First-principles data

We ran transition-state theory on rev-vdW-DF2//r²SCAN+rVV10 on MoCl5 adsorbed on a full inhibitor layer of thiophene (bound by thiophene → C4H4S*; 2.6 per nm²), less one molecule per cell, on clean Mo(110) (10 Pa gas pressure, 1.54 nm² cell) (remark: not checked against measurements; with estimated vibrations) and found that its log10 of the fractional coverage of physisorbed or chemisorbed intact molecules in equilibrium with the gas at 400 °C, not counting reactions is 0.0.
We ran harmonic transition-state theory on RPBE//rev-vdW-DF2 on the reaction Ru(acac)2(CO)2* → Ru(acac)2(CO)* + CO* on Ru(0001) precovered with 5.0 H per nm² (1.59 nm² cell, acac: acetylacetonate) (remark: the search may have missed a lower arrangement of the layer; may be too fast, as any rise to the separated fragments isn't counted; the reactant is unbound in this method, so this means little) and found that its log₁₀ of the forward rate constant k_f (s⁻¹) at 200 °C is 11.3, its log₁₀ of the forward rate constant k_f (s⁻¹) at 300 °C is 11.5 and its log₁₀ of the forward rate constant k_f (s⁻¹) at 400 °C is 11.6.